Relaxed structures from a DFT study of the aqueous equilibrium [Mn(C2O4)(H2O)4] ⇌ [Mn(C2O4)(OH)(H2O)3]⁻ + H⁺; ligand, in any protonation state: oxalate

They can include metastable forms and fragments. Learned potentials proposed many of the starting structures.

A dissolved species (2 C, 7 H, 1 Mn and 8 O atoms, charge -1, sextet), relaxed in B3LYP-D4 in a continuum of water:
18
pbc="F F F"
Mn 0.482 -0.309 0.315
O 1.129 1.776 0.189
C 0.32 2.604 -0.339
O 0.514 3.823 -0.48
C -1.041 1.991 -0.849
O -1.175 0.739 -0.677
O -1.875 2.749 -1.374
O -0.656 0.174 2.286
O 2.068 -1.182 1.214
O 1.246 -0.721 -1.837
O -0.855 -2.179 0.154
H 1.947 -2.101 1.488
H -1.534 0.55 2.115
H -1.624 -2.051 -0.425
H 1.742 -1.548 -1.947
H -0.409 -2.967 -0.196
H 0.542 -0.761 -2.504
H -0.819 -0.586 2.868

A dissolved species (2 C, 5 H, 1 Mn and 7 O atoms, charge -1, sextet), relaxed in B3LYP-D4 in a continuum of water:
15
pbc="F F F"
Mn 0.433 0.342 0.345
O -1.059 -3.51 -0.186
C -0.545 -2.382 -0.228
O -0.546 -1.527 0.719
C 0.184 -1.923 -1.546
O 0.67 -0.745 -1.513
O 0.238 -2.706 -2.506
O -0.567 1.933 -0.85
O 2.204 0.901 1.067
O -0.759 1.123 2.095
H -0.299 1.995 -1.782
H -0.534 2.841 -0.51
H 2.977 0.64 0.548
H -0.683 2.073 2.28
H -1.714 0.947 2.067

A dissolved species (2 C, 3 H, 1 Mn and 6 O atoms, charge -1, sextet), relaxed in B3LYP-D4 in a continuum of water:
12
pbc="F F F"
Mn -0.537 0.712 -0.471
O 3.106 -0.9 0.545
C 1.962 -0.443 0.432
O 1.452 0.04 -0.638
C 1.011 -0.436 1.688
O -0.155 0.052 1.485
O 1.428 -0.885 2.762
O -1.348 2.361 -1.127
O -1.583 -0.92 -1.46
H -1.387 3.105 -0.51
H -1.401 -1.825 -1.158
H -2.548 -0.86 -1.548

A dissolved species (2 C, 9 H, 1 Mn and 9 O atoms, charge -1, sextet), relaxed in B3LYP-D4 in a continuum of water:
21
pbc="F F F"
Mn -0.18 -0.362 -0.585
O -0.896 0.561 3.1
C 0.216 0.038 2.82
O 1.336 0.616 2.828
C 0.196 -1.432 2.357
O 0.053 -1.627 1.102
O 0.317 -2.331 3.21
O -1.813 0.803 0.475
O 1.608 -1.264 -1.655
O 1.373 1.123 0.088
O -1.403 -1.17 -2.022
O -0.532 1.277 -2.486
H -1.654 0.823 1.447
H 2.343 -0.65 -1.81
H 1.51 1.076 1.062
H 0.212 1.26 -3.108
H -2.325 -1.297 -1.758
H -1.025 0.427 -2.644
H 1.411 -1.651 -2.523
H 1.155 2.049 -0.101
H -1.902 1.73 0.204

A dissolved species (2 C, 5 H, 1 Mn and 7 O atoms, charge -1, sextet), relaxed in B3LYP-D4 in a continuum of water:
15
pbc="F F F"
Mn 0.37 -0.378 0.267
O -0.386 -0.732 -1.729
C -0.532 0.294 -2.471
O -0.932 0.292 -3.646
C -0.162 1.667 -1.794
O 0.247 1.585 -0.589
O -0.285 2.713 -2.449
O 2.037 -1.458 0.42
O -1.448 -1.42 1.012
O 0.322 0.671 2.27
H 2.554 -1.327 1.227
H 0.997 0.379 2.904
H -1.786 -2.137 0.451
H -1.423 -1.785 1.912
H 0.428 1.635 2.214

A dissolved species (2 C, 9 H, 1 Mn and 9 O atoms, charge -1, sextet), relaxed in B3LYP-D4 in a continuum of water:
21
pbc="F F F"
Mn 0.287 -0.362 0.725
O 0.267 1.222 -0.757
C -0.296 1.058 -1.887
O 0.121 0.305 -2.797
C -1.643 1.783 -2.09
O -1.708 2.701 -2.936
O -2.59 1.356 -1.363
O 2.629 -0.038 1.27
O 0.736 -1.704 2.199
O -1.902 -0.562 0.357
O -0.155 1.284 2.215
O 0.917 -1.658 -1.04
H 2.366 -0.834 1.791
H 0.158 2.167 1.958
H -2.203 -1.413 0.005
H 0.668 -2.64 1.965
H 0.738 -1.1 -1.836
H -2.221 0.135 -0.294
H 3.227 -0.366 0.581
H 0.198 1.139 3.107
H 0.407 -2.473 -1.171

A dissolved species (2 C, 3 H, 1 Mn and 6 O atoms, charge -1, sextet), relaxed in B3LYP-D4 in a continuum of water:
12
pbc="F F F"
Mn -0.928 -0.197 -0.326
O 0.512 -1.391 0.638
C 1.329 -0.764 1.398
O 2.251 -1.274 2.045
C 1.102 0.793 1.485
O 0.126 1.24 0.786
O 1.851 1.472 2.197
O -0.103 -0.057 -2.336
O -2.848 -0.471 -0.54
H 0.783 0.328 -2.435
H -3.425 -0.043 0.108
H -0.651 0.363 -3.02

A dissolved species (2 C, 7 H, 1 Mn and 8 O atoms, charge -1, sextet), relaxed in B3LYP-D4 in a continuum of water:
18
pbc="F F F"
Mn 0.16 -0.847 -0.797
O -1.473 0.34 -0.261
C -1.837 1.212 0.596
O -2.977 1.289 1.087
C -0.781 2.279 1.035
O -1.175 3.457 1.131
O 0.404 1.875 1.257
O 0.833 -1.859 -2.364
O 1.341 1.078 -1.263
O 0.99 -0.707 1.244
O -1.075 -2.649 -0.17
H 1.413 -1.366 -2.96
H 1.239 1.585 -0.429
H 2.296 0.966 -1.388
H 0.818 0.268 1.402
H 1.947 -0.831 1.343
H -0.62 -3.506 -0.163
H -1.502 -2.581 0.699

A dissolved species with 12 outer waters (2 C, 31 H, 1 Mn and 20 O atoms, charge -1, sextet), relaxed in B3LYP-D4 in a continuum of water:
54
pbc="F F F"
Mn -0.634 -0.397 0.239
O -0.287 1.692 0.838
C -0.799 2.613 0.116
O -0.673 3.832 0.291
C -1.653 2.097 -1.093
O -1.913 0.855 -1.084
O -2.001 2.906 -1.975
O -2.305 -0.515 1.781
O 0.748 -1.422 1.457
O 0.9 -0.111 -1.421
O -1.48 -2.205 -0.821
H 0.432 -2.282 1.769
H -1.822 -0.46 2.643
H -2.112 -1.917 -1.524
H 1.607 -0.78 -1.297
H -0.781 -2.755 -1.265
H 0.502 -0.286 -2.316
H -2.671 -1.429 1.745
O 1.939 2.465 -1.91
H 1.596 1.579 -1.666
H 2.355 2.818 -1.093
O -3.285 -0.985 -2.484
H -3.139 -0.956 -3.441
H -2.86 -0.165 -2.129
O -1.806 1.633 -4.406
H -2.68 1.356 -4.72
H -1.978 2.101 -3.552
O 2.365 -2.228 -0.466
H 1.828 -1.963 0.347
H 3.271 -2.395 -0.168
O 1.852 2.208 2.383
H 1.046 2.05 1.823
H 2.285 1.319 2.441
O 3.153 3.558 0.381
H 2.75 3.085 1.153
H 4.094 3.33 0.411
O 2.91 -0.319 2.523
H 2.102 -0.799 2.171
H 2.976 -0.585 3.453
O -0.502 -0.506 3.842
H 0.094 -0.746 3.098
H -0.191 0.373 4.161
O 0.375 2.006 4.686
H 0.978 2.172 3.919
H 0.955 1.972 5.461
O -0.229 -0.547 -3.834
H -0.814 0.225 -4.043
H -0.842 -1.284 -3.69
O -3.068 -3.125 1.22
H -2.611 -3.779 1.771
H -2.467 -2.97 0.452
O 0.537 -3.659 -1.901
H 1.294 -3.222 -1.438
H 0.662 -3.451 -2.839

A dissolved species with 12 outer waters (2 C, 31 H, 1 Mn and 20 O atoms, charge -1, sextet), relaxed in B3LYP-D4 in a continuum of water:
54
pbc="F F F"
Mn 0.517 -1.099 -0.141
O 1.386 0.932 -0.132
C 0.794 1.851 -0.769
O 1.169 3.036 -0.867
C -0.531 1.413 -1.486
O -0.822 0.188 -1.387
O -1.214 2.271 -2.085
O -0.717 -0.628 1.646
O 2.044 -2.079 0.886
O 1.511 -1.531 -2.198
O -0.786 -2.883 -0.628
H 2.641 -1.476 1.351
H -1.457 0.023 1.507
H -1.134 -2.731 -1.537
H 2.114 -2.295 -2.037
H -0.25 -3.719 -0.655
H 0.833 -1.85 -2.815
H -1.139 -1.465 1.95
O -0.314 4.986 0.516
H 0.298 4.344 0.099
H -1.011 5.086 -0.173
O -1.643 -3.214 2.056
H -1.641 -3.202 1.078
H -0.747 -3.571 2.264
O -1.535 3.463 2.422
H -1.098 4.043 1.744
H -2.169 4.04 2.874
O -1.48 -1.843 -3.079
H -1.422 -0.977 -2.616
H -2.364 -1.873 -3.474
O -2.083 4.853 -1.613
H -1.743 3.947 -1.795
H -3.009 4.722 -1.356
O 3.465 3.724 0.6
H 2.666 3.519 0.064
H 3.639 2.876 1.056
O 0.8 -5.088 -0.379
H 0.861 -4.926 0.589
H 1.64 -4.706 -0.72
O -3.78 1.657 -1.17
H -4.32 2.461 -1.202
H -2.952 1.89 -1.647
O -2.689 1.19 1.383
H -2.309 2.043 1.704
H -3.073 1.379 0.497
O 0.983 -4.051 2.206
H 1.532 -4.349 2.946
H 1.461 -3.257 1.787
O 3.504 1.032 1.599
H 2.729 0.99 0.988
H 3.12 0.984 2.487
O 2.998 -3.514 -1.056
H 3.955 -3.662 -1.044
H 2.771 -2.955 -0.238

A dissolved species with 12 outer waters (2 C, 29 H, 1 Mn and 19 O atoms, charge -1, sextet), relaxed in B3LYP-D4 in a continuum of water:
51
pbc="F F F"
Mn -0.211 0.211 0.13
O -1.348 -3.79 0.523
C -0.796 -2.708 0.258
O -0.642 -1.731 1.055
C -0.236 -2.459 -1.182
O 0.069 -1.245 -1.434
O -0.117 -3.408 -1.971
O 0.031 1.898 -1.233
O 0.93 0.852 1.708
O -2.195 0.918 0.808
H 0.328 1.794 -2.184
H -0.774 2.474 -1.225
H 1.379 1.691 1.531
H -2.063 1.115 1.766
H -2.917 0.23 0.749
O -1.136 1.223 3.318
H -1.076 2.022 3.862
H -0.27 1.154 2.807
O 1.08 1.664 -3.676
H 1.739 2.393 -3.616
H 1.6 0.844 -3.476
O -4.07 -0.968 0.564
H -4.971 -0.668 0.757
H -3.9 -1.714 1.197
O -2.36 3.12 -0.841
H -2.339 3.948 -0.337
H -2.464 2.407 -0.168
O 2.479 2.963 -0.558
H 2.506 3.537 0.221
H 1.539 2.677 -0.659
O 2.371 -0.605 -2.827
H 1.554 -0.93 -2.388
H 2.913 -0.24 -2.084
O -1.445 -1.557 3.661
H -1.082 -1.691 2.753
H -1.446 -0.581 3.749
O 3.797 0.483 -0.725
H 3.546 -0.025 0.083
H 3.384 1.366 -0.602
O -0.324 -6.132 -1.588
H -0.295 -5.148 -1.641
H -0.792 -6.313 -0.76
O 2.912 -0.886 1.52
H 3.487 -0.819 2.297
H 2.161 -0.235 1.683
O -3.429 -3.007 2.278
H -2.912 -2.485 2.93
H -2.73 -3.416 1.72
O 2.982 3.66 -3.179
H 2.866 3.552 -2.205
H 2.686 4.563 -3.37

A dissolved species with 12 outer waters (2 C, 29 H, 1 Mn and 19 O atoms, charge -1, sextet), relaxed in B3LYP-D4 in a continuum of water:
51
pbc="F F F"
Mn -0.33 1.104 0.163
O -1.725 -2.826 -0.045
C -1.239 -1.699 -0.251
O -1.63 -0.621 0.291
C -0.04 -1.529 -1.244
O 0.458 -0.362 -1.254
O 0.341 -2.488 -1.938
O -0.641 2.712 -1.213
O 1.358 1.454 1.256
O -1.625 1.905 1.798
H -0.041 2.709 -2.005
H -0.51 3.587 -0.759
H 2.194 1.432 0.754
H -1.065 2.557 2.272
H -1.788 1.169 2.438
O -0.302 4.973 0.243
H 0.052 4.577 1.079
H 0.405 5.551 -0.083
O -1.874 -0.274 3.458
H -2.248 -1.129 3.125
H -2.19 -0.186 4.37
O 0.508 3.582 2.433
H 0.992 2.783 2.024
H 1.006 3.854 3.217
O 2.49 -2.146 -3.704
H 1.717 -2.265 -3.103
H 2.132 -2.275 -4.596
O 3.811 1.342 -0.354
H 3.468 1.035 -1.226
H 4.141 2.237 -0.519
O -2.828 -2.687 2.523
H -2.514 -2.771 1.592
H -3.792 -2.621 2.449
O -0.58 -5.38 0.314
H -0.224 -5.52 -0.589
H -0.961 -4.48 0.25
O 0.98 -0.408 3.179
H 0.009 -0.376 3.292
H 1.17 0.268 2.472
O 2.551 0.475 -2.665
H 1.78 0.136 -2.138
H 2.774 -0.305 -3.216
O 0.986 2.615 -3.389
H 1.627 1.877 -3.237
H 1.533 3.411 -3.481
O -4.305 -0.085 0.833
H -3.361 -0.318 0.69
H -4.319 0.313 1.715
O 0.245 -5.224 -2.382
H 0.237 -4.252 -2.237
H 1.166 -5.433 -2.602
